Calculated properties

## bare Ru(0001), bis(ethylcyclopentadienyl)ruthenium adsorbed on a full inhibitor layer of benzenethiol (bound by PhSH → C6H5* + S* + ½ H2; 1.9 per nm²), less one molecule per cell,, 1.57 nm² cell, gas at 10 Pa
transition-state theory on rev-vdW-DF2//r2SCAN+rVV10 results
remark: not checked against measurements; the inhibitors move aside, over an unknown barrier; with estimated vibrations
lg θ_eq for molecular adsorption at 250 °C, with no reactions considered: -0.1

## bare (100) face of TiN, MoOCl4 adsorbed on a full inhibitor layer of acetic acid (bound by AcOH → C2H3O2* + ½ H2; 5.6 per nm²), 10 Pa gas pressure, 1.78 nm² cell
transition-state theory on r2SCAN+rVV10 results
remark: not checked against measurements; each molecule is taken to wait as the bound ion; the adsorbed precursor is ionized, so this holds only at about one per cell; with estimated vibrations
lg θ_eq for molecular adsorption at 400 °C, with no reactions considered: 0.0

## amorphous SiO2 with 4.1 OH/nm², RuO4 adsorbed on a full inhibitor layer of methanesulfonic acid (bound by MeSO3H + OH* → CH3SO3* + H2O; 3.4 per nm²), 10 Pa gas pressure, 1.45 nm² cell
transition-state theory on HSE06-D3(BJ)//r2SCAN+rVV10 results
remark: not checked against measurements; one patch of a glass that a learned potential made; the slab has a lower form; with estimated vibrations
lg θ_eq for molecular adsorption at 250 °C, with no reactions considered: -6.7

## amorphous Al2O3 with 7.2 OH/nm², H2 adsorbed on a full inhibitor layer of methanesulfonic acid (bound by MeSO3H + OH* → CH3SO3* + H2O; 3.6 per nm²), 10 Pa gas pressure, 1.11 nm² cell
transition-state theory on rev-vdW-DF2//r2SCAN+rVV10 results
remark: r2SCAN+rVV10 missed its lab check on layers' densities and losses; one patch of a glass that a learned potential made; the reference surface relaxed to a lower form; the slab has a lower form
lg θ_eq for molecular adsorption at 250 °C, with no reactions considered: -7.7

## amorphous Si3N4 with 4.3 NH2 and 4.3 NH per nm², tricarbonyl(1,3-cyclohexadiene)ruthenium adsorbed on a full inhibitor layer of acetic acid (bound by AcOH + NH2* → C2H3O2* + NH3; 4.3 per nm²), less one molecule per cell,, 1.16 nm² cell, gas at 10 Pa
transition-state theory on rev-vdW-DF2//r2SCAN+rVV10 results
remark: not checked against measurements; one patch of a glass that a learned potential made; the slab has a lower form; with estimated vibrations
lg θ_eq for molecular adsorption at 250 °C, with no reactions considered: -8.8

## clean W(110) surface, bis(ethylcyclopentadienyl)ruthenium adsorbed on a full inhibitor layer of pyridine (bound by pyridine → C5H4N* + ½ H2; 4.7 per nm²), less one molecule per cell,, 10 Pa gas pressure, 1.48 nm² cell
transition-state theory on r2SCAN+rVV10 results
remark: not checked against measurements; with estimated vibrations
lg θ_eq for molecular adsorption at 250 °C, with no reactions considered: -2.7

## clean Cu(111) surface, MoCl5 adsorbed on a full inhibitor layer of 3-hexyne (bound by hexyne → C6H9* + ½ H2; 2.7 per nm²), 10 Pa gas pressure, 1.48 nm² cell
transition-state theory on rev-vdW-DF2//r2SCAN+rVV10 results
remark: not checked against measurements; with estimated vibrations
lg θ_eq for molecular adsorption at 400 °C, with no reactions considered: -2.9

## amorphous HfO2 with 6.7 OH per nm², bis(cyclopentadienyl)dimethylhafnium adsorbed on a full inhibitor layer of trimethoxy(propyl)silane (bound by Si(nPr)(OMe)3 + H* → SiC5H13O2* + CH4O; 2.5 per nm²), less one molecule per cell,, 1.19 nm² cell, gas at 10 Pa
transition-state theory on ωB97M-V//r2SCAN+rVV10 results
remark: not checked against measurements; one patch of a glass that a learned potential made; with estimated vibrations
lg θ_eq for molecular adsorption at 250 °C, with no reactions considered: -3.3

## clean Mo(110) surface, tetrakis(dimethylamido)hafnium adsorbed on a full inhibitor layer of acetic acid (bound by AcOH → C2H3O* + O* + ½ H2; 3.9 per nm²), less one molecule per cell,, 10 Pa gas pressure, 1.54 nm² cell
transition-state theory on optB88-vdW//r2SCAN+rVV10 results
remark: not checked against measurements; with estimated vibrations
lg θ_eq for molecular adsorption at 250 °C, with no reactions considered: -2.0